Calculations on MgSc3O (Pm-3m) with DFT-PBEsol yield an enthalpy of formation of -1.3 eV atom⁻¹.

Calculations on TeOH2 (Pca21) with vdW-DF2 yield an enthalpy of formation of -0.1 eV atom⁻¹.

Calculations on MgHg2Se2Te (Cmc21) with PET-OMat-S (machine-learned potential) yield an enthalpy of formation of -0.5 eV atom⁻¹.

With PET-MAD-S 1.6 (machine-learned potential), we obtain for SbGa3Se4TeS (Cm) an enthalpy of formation of -0.5 eV atom⁻¹.

Calculations on Ti5Ir (Cmmm) with optB86b-vdW (remark: doubtful: it includes the strain energy of another functional's geometry) yield an enthalpy of formation of -0.4 eV atom⁻¹.

Calculations on RhBiSe (P213) with DFT-r2SCAN yield an enthalpy of formation of -0.5 eV atom⁻¹.

With rev-vdW-DF2, we obtain for Ag2ZnSiS2Se2 (Fmm2) (remark: doubtful: it includes the strain energy of another functional's geometry) an enthalpy of formation of -0.4 eV atom⁻¹.

With optPBE-vdW, we obtain for ordered In0.6Ga0.4P0.2As0.8 (Imm2) an enthalpy of formation of -0.3 eV atom⁻¹.

Calculations on NaGaGeO4 (I-4) with DFT (LDA) yield an enthalpy of formation of -2.1 eV atom⁻¹.

With DFT (LDA), we obtain for K2MoF5 (P4/mmm) (remark: not the ground state) an enthalpy of formation of -2.8 eV atom⁻¹.

With MACE-MPA-0+D3(BJ) (machine-learned potential), we obtain for HfTi2S6 (C2/m) an enthalpy of formation of -1.5 eV atom⁻¹.

With DFT-r2SCAN, we obtain for ordered Mg0.25Zn0.75GeAs2 (P1) an enthalpy of formation of -0.2 eV atom⁻¹.

With DFT-r2SCAN, we obtain for Rb2SnMg2Te4 (C2/m) an enthalpy of formation of -1.0 eV atom⁻¹.

Calculations on MgY3C (Pm-3m) with DFT-r2SCAN yield an enthalpy of formation of -0.3 eV atom⁻¹.

With optB88-vdW, we obtain for Sr4GeTe5 (I4/mmm) (remark: doubtful: it includes the strain energy of another functional's geometry) an enthalpy of formation of -1.5 eV atom⁻¹.

Calculations on Rh4Sn7Pb (P-43m) with DFT-PBEsol yield an enthalpy of formation of -0.4 eV atom⁻¹.

With DFT-HSE06, we obtain for PtIr3 (Cmmm) (remark: doubtful: it includes the strain energy of another functional's geometry) an enthalpy of formation of 0.1 eV atom⁻¹.

With PET-OMat-S (machine-learned potential), we obtain for Pt8Sn (I4/mmm) an enthalpy of formation of -0.2 eV atom⁻¹.

Calculations on CaZnAuAl (Cmc21) with DFT-r2SCAN yield an enthalpy of formation of -0.6 eV atom⁻¹.

With rev-vdW-DF2, we obtain for ordered In2S0.5Se0.5Te2 (Pm) (remark: doubtful: it includes the strain energy of another functional's geometry) an enthalpy of formation of -0.3 eV atom⁻¹.

With SevenNet-0 (machine-learned potential), we obtain for ordered Nb0.5Ta0.5Al (Cmmm) an enthalpy of formation of -0.3 eV atom⁻¹.

Calculations on Mg6Pd2Zn (P-3m1) with DFT-HSE06 yield an enthalpy of formation of -0.4 eV atom⁻¹.

With revTPSS, we obtain for SnMoS3Te (P3m1) (remark: doubtful: it includes the strain energy of another functional's geometry) an enthalpy of formation of -0.3 eV atom⁻¹.

With DFT (LDA), we obtain for Au3Si (Pmmm) (remark: doubtful: it includes the strain energy of another functional's geometry) an enthalpy of formation of 0.1 eV atom⁻¹.

With DFT-PBEsol, we obtain for FeCuO (P4/nmm) (remark: not the ground state) an enthalpy of formation of -0.4 eV atom⁻¹.

Calculations on HgBe2S2Te (P3m1) with DFT-r2SCAN yield an enthalpy of formation of -0.6 eV atom⁻¹.

Calculations on BaInAl2Ge (Imm2) with DFT-HSE06 yield an enthalpy of formation of -0.3 eV atom⁻¹.

Calculations on TiAgBr6 (P-1) with DFT (LDA) (remark: doubtful: it includes the strain energy of another functional's geometry) yield an enthalpy of formation of -1.0 eV atom⁻¹.

With SCAN, we obtain for ordered GaP0.2Sb0.8 (I-4) (remark: doubtful: it includes the strain energy of another functional's geometry) an enthalpy of formation of -0.2 eV atom⁻¹.

With DFT (LDA), we obtain for MoPtAl2 (P4/mmm) an enthalpy of formation of -0.6 eV atom⁻¹.

With r²SCAN+D3(BJ), we obtain for SnGeAs2Se2 (Pnna) an enthalpy of formation of -0.2 eV atom⁻¹.

With r²SCAN+D3(BJ), we obtain for potassium dititanate (C2/m) an enthalpy of formation of -2.9 eV atom⁻¹.